DFT results

compound, space group, system, functional, remark, result, experiment
TaRuPtPd, Pmmm, "neutral O interstitial, 32-atom cell, from the pure elements", DFT-HSE06, doubtful: it includes the strain energy of another functional's geometry, formation enthalpy 0.53 eV, -
Sc₆PtTe₂, P31m, "neutral scandium interstitial, 27-atom host supercell, chemical potentials taken from the elemental phases", optB88-vdW, doubtful: it includes the strain energy of another functional's geometry, formation enthalpy 3.17 eV, -
BP, P63/mmc, -, GW (G0W0@HSE06), -, calculated bandgap energy 1.31 eV, "BP (zinc blende, F-43m): band gap 2.0 eV"
lead(II) zirconate, Amm2, -, optB86b-vdW, -, calculated bandgap energy 2.69 eV, -